Calculated properties

Within HSE06 at r²SCAN's lattice, C_i–N_i in diamond cubic Si (charge 0, Cs symmetry, local vibrational mode: the 3rd highest of 6, shared by the defect's N and C) is found to have a harmonic mode frequency ω (64-site supercell, Brillouin zone sampled at one point) of 749 cm^-1.

Within HSE06 at r²SCAN's lattice, F_O–P_Si in quartz (O2Si) (space group P3_221, #154) (charge 0, C1 symmetry, local vibrational mode: the highest of 3, mostly of atoms other than the defect's P and F, in a phonon gap) (remark: its lab check passed, but had no case like this) is found to have a harmonic frequency of 976 cm^-1.